Computed values

bare Ge(100) p(2×2) surface with tilted dimers, surface Ge atom (bonded to 3 Ge, and to S of the adsorbate; 0.7 Å below the adsorbate-free surface's top heavy atom) beside intact adsorbed H2S, coverage 0.78 per nm² by r2SCAN+rVV10 → shortest Ge–Ge bond 2.46 Å, length of the longest germanium–germanium bond 2.58 Å, length of the Ge-S bond to the adsorbed species 2.54 Å
the reaction SiCl3* → SiCl2* + Cl* on Ru/Si-terminated CsCl-type RuSi(110) precovered with 14.4 Si per nm², 0.97 nm² cell by harmonic transition-state theory on RPBE//rev-vdW-DF2 → log10 of the forward rate coefficient in s⁻¹ at 200 °C 3.5, log10 of the forward rate coefficient in s⁻¹ at 300 °C 5.1, log10 of the forward rate coefficient in s⁻¹ at 400 °C 6.2
H transfer to the surface (Si₂H₆* → SiH₃SiH₂* + H*) on the Si-terminated TaSi₂(101̄2) slab with a preadsorbed Cl layer of 9.2 atoms nm⁻², 1.53 nm² cell by r2SCAN+rVV10//rev-vdW-DF2 (remark: the same calculation in rev-vdW-DF2 missed its lab check on clean surfaces' barriers; the layer has a lower arrangement that the search missed; the surface itself rearranges; counts from the reactant's rearranged layer; the top may be too high, as its layer is in a higher form than the reactant's; may include a further rebuilding of the surface; the layer is metastable; no saddle was found on the path; it binds differently on the clean surface; the clean surface's value is doubtful) → adsorbate-induced change in the proposed pathway's maximum energy with respect to the clean surface (gas reference) 2.68 eV
amorphous oxide of Ga and Zn in the atomic ratio 5:1, O atom (of a hydroxyl; neighbours Ga at 2.01 Å (which has 5 O), Ga at 2.11 Å (5 O), Zn at 2.19 Å (4 O); H at 0.967 Å; 0.97 Å from the defect) at interstitial H (charge -1; as a hydroxyl; nearest metals Ga at 2.5 Å, Zn at 2.6 Å, Ga at 2.7 Å, Zn at 2.8 Å and Ga at 3.0 Å) by HSE06 ΔSCF on r2SCAN geometries (remark: a learned potential made the glass; metals trap two of the electrons; without the cell's charged background, about 0.2 eV higher per unit of positive charge) → EB(O 1s) − ⟨EB(O 1s, defect-free film)⟩ 0.74 eV